Simulation summary

With rev-vdW-DF2, we obtain for Ga1 Ge2 Sc1 Te5 (P3m1) a V/N of 28 A^3/atom.
Calculations on Pb5S2Se2Te (I-4m2) with r2SCAN yield a hole eff. mass (directional harmonic avg.) of 0.307 mₑ.
With rev-vdW-DF2, we obtain for Ga1 Ge2 Sb1 Te5 (P3m1) ((0001)-plane biaxial strain: +1.6%) a relative change in the (0001) interplanar spacing of -1.895 %.
With r2SCAN, we obtain for Br3 Cs2 I3 Sn1 (Fmm2) ((100)-plane biaxial strain: -1.2%) a computed electronic band gap of 0.9 eV. In the lab, unstrained Br3 Cs2 I3 Sn1 (cubic, Fm-3m) shows a band gap of 1.43 eV.
Calculations on 4H-SnS$_2$ ((0001)-plane biaxial strain: -0.8%) with PBE+D3(BJ) yield a static dielectric constant ε$_0$ of 15. Experiment gives unstrained SnS2 (P-3m1) a static permittivity of 6.2 (along c, infrared reflectivity).
Calculations on a sheet of HfSSe with WC yield a computed direct band gap of 1.517 eV.
With MACE-MPA-0 (machine-learned potential), we obtain for Zr2AlC MAX phase (P63/mmc) (-1% biaxial strain in the (0001) plane) a V/N of 17 A^3/atom.
Calculations on alpha-quartz GeO$_2$ with PBEsol yield a computed electronic band gap of 3.4 eV. When it is measured, the band gap is 6.6 eV (hexagonal, quartz type).
With r2SCAN, we obtain for In1 Ir1 P1 (F$\bar{4}$3m) a V/N of 19 A^3/atom.
With PBE, we obtain for O6 S2 Zr1 (Pa$\bar{3}$) a hole eff. mass (directional harmonic avg.) of 2.357 mₑ.
Calculations on Mg7 S1 Se6 (Imm2) with MACE-MPA-0 (machine-learned potential) yield a min. optical phonon freq. at Γ (imag. as negative) of 40.09 cm^-1.
Calculations on Si4 Ti2 V1 Zr1 (Pmm2) (external pressure of 8 GPa) with PBE yield a density of states within about 0.2 eV of the Fermi energy of 0.555 states/eV per atom.
Calculations on NaCl-type SnSe with r2SCAN yield a longitudinal wave speed c$_L$ in a polycrystal of 4.012 km/s, a polycrystalline shear wave velocity of 2.314 km/s and a θ$_D$^el of 254.3 K. Experimentally, SnSe (Pnma) has a transverse speed of sound of 1250 m/s, or 1.25 km/s (ultrasonic pulse echo) and a Debye temperature of 142 K (300 K, from elastic constants, from measured mean sound velocity, ultrasonic pulse-echo). Experimentally, SnSe (α, Pnma) has a longitudinal speed of sound of 2717 m/s, or 2.717 km/s.
Calculations on In1 Mn3 Sb1 Ti3 (Amm2) ((001)-plane biaxial strain: +0.8%) with optB88-vdW (remark: doubtful) yield a magnetization M of 0.5 Bohr magnetons per atom.
Calculations on C1 Si5 Sn6 (P3m1) with PET-MAD-S 1.6 (machine-learned potential) (remark: without LO-TO splitting) yield a top zone-centre optical mode of 580 cm^-1.
Calculations on Sr4Ti3O10 (I4/mmm) (-0.8% uniaxial strain along [100]) with rigid-ion Morse (force field) yield a V/N of 13 A^3/atom.